* Al(CH$_3$) adsorbed on the Al-terminated NiAl(100) surface: RPBE//rev-vdW-DF2 (remark: the same calculation in rev-vdW-DF2 missed its lab check) formation energy w.r.t. Al(s) + CH$_4$(g) + H$_2$(g) -0.44 eV
* O at an interstitial site near the interface between (001)-oriented bixbyite In$_2$O$_3$ and an amorphous Al$_2$O$_3$ overlayer, 0.4 Å into the amorphous Al2O3 from interface 2, bonded to 2 Al + 1 In at charge +2, bonded to 4 Al at charge -2, Fermi level at the VBM of bixbyite In2O3, against O2 molecules: DFT (r2SCAN) (remark: one site in one model; the defect moves or rebonds away from this site; its depth differs with its charge; not checked against measurements) ΔH$_f$ (q = +1) 0.73 eV, ΔH$_f$ (q = -1) 2.61 eV